Computed values

rock salt calcium sulfide(100) slab [Fm-3m], top layer CaS, then CaS; r²SCAN; specific surface energy: 0.5 J/m^2
EuRu2Si2(001) slab [I4/mmm], top layer half a plane of Eu, then Si; r²SCAN; specific surface energy: 1.3 J/m^2
PbFCl-type lanthanum fluorosulfide(100) slab, top layer half a plane of LaSF, then LaSF; r²SCAN; specific surface energy: 0.9 J/m^2
Tb2Al3Si2(010) slab [C2/m], top layer Tb2Al3Si2, then Tb2Al3Si2; r²SCAN; specific surface energy: 1.3 J/m^2
holmium monosulfide(110) slab [Fm-3m], top layer half a plane of HoS, then HoS; r²SCAN; specific surface energy: 1.1 J/m^2
Hf2CuSi4(010) slab [Cmcm], top layer Si, then Hf; r²SCAN; specific surface energy: 1.8 J/m^2
Ca2SnSe3(001) slab [Immm], top layer half a plane of SnSe, then CaSe; r²SCAN+rVV10; specific surface energy: 0.6 J/m^2
Ni2Si3(0001) slab [P6_3/mmc], top layer Si, then Ni; r²SCAN; specific surface energy: 1.8 J/m^2
ordered MgSe0.5S0.5(10-17) slab [R-3m], top layer half a plane of S, then Mg; r²SCAN; specific surface energy: 0.6 J/m^2
Sc2Pt2In(201) slab [P4/mbm], top layer Pt, then Sc; r²SCAN; specific surface energy: 1.2 J/m^2
Pr6N3S4Br [Pnma], (102) surface, ending in S over 2 Pr; r²SCAN; specific surface energy: 0.8 J/m^2
CaAl2As2O7(0001) slab [R32], top layer half a plane of Ca, then 3 O; r²SCAN; specific surface energy: 0.8 J/m^2
Ti3GaC(010) slab [Cmcm], top layer half a plane of Ga, then 2 Ti; r²SCAN; specific surface energy: 2.2 J/m^2
Zr6N(10-11) slab [P-31m], top layer Zr, then Zr, Zr and N; r²SCAN; specific surface energy: 2.1 J/m^2
α-strontium phosphate(01-15) slab, top layer O, then 2 O; r²SCAN; specific surface energy: 0.8 J/m^2
MoMn2P12 [C2/c], (001) surface, ending in P over Mn; r²SCAN; specific surface energy: 1.6 J/m^2
GdTl3(111) slab [Pm-3m], top layer GdTl3, then GdTl3; r²SCAN; specific surface energy: 0.6 J/m^2
Er3CuSiS7(10-10) slab [P6_3], top layer S, then S and Er; r²SCAN; specific surface energy: 0.7 J/m^2
Sc3C(0001) slab [R-3m], top layer half a plane of C, then Sc; r²SCAN; specific surface energy: 0.9 J/m^2
ordered SrSe0.25S0.75(201) slab [C2/m], top layer half a plane of Se, then Sr; r²SCAN+rVV10; specific surface energy: 0.8 J/m^2
Pb3SnTe4(111) slab [P4/mmm], top layer half a plane of SnTe, then PbTe; r²SCAN+rVV10; specific surface energy: 0.4 J/m^2
TeF4 [P212121], (100) surface, ending in F over F (out of TeF), F, Te (out of TeF), F and F; r²SCAN+rVV10; specific surface energy: 0.2 J/m^2
Sr2CrN3(001) slab [P-1], top layer N, then Sr; r²SCAN; specific surface energy: 1.0 J/m^2
BaSbF5 [Pbcm], (100) surface, ending in 2 F over Sb; r²SCAN; specific surface energy: 0.3 J/m^2
CoPt [Pmma], (100) surface, ending in CoPt over CoPt; r²SCAN; specific surface energy: 1.9 J/m^2
Y5BiTe5(101) slab [C2/m], top layer Y5BiTe5, then Y5BiTe5; r²SCAN+rVV10; specific surface energy: 0.6 J/m^2
CsK2(10-10) slab [P6_3/mmc], top layer Cs2K, then 2 K; r²SCAN; specific surface energy: 0.1 J/m^2
Ag2SnSiTe4 [Fmm2], (110) surface, ending in Te over Te and Ag2SnSi; r²SCAN+rVV10; specific surface energy: 0.3 J/m^2
barium gadolinium niobate(100) slab [I4/m], top layer O, then O and Ba2GdNbO2; r²SCAN; specific surface energy: 1.1 J/m^2
YV2Al20(110) slab [Fd-3m], top layer half a plane of VAl, then 2 Al; r²SCAN; specific surface energy: 1.3 J/m^2
BaLaZn2Ge2(10-10) slab [P-3m1], top layer half a plane of BaLa, then ZnGe; r²SCAN; specific surface energy: 1.1 J/m^2
NiAs-type ScTe [P63/mmc], (10-11) surface, ending in half a plane of Sc over Te; r²SCAN+rVV10; specific surface energy: 1.0 J/m^2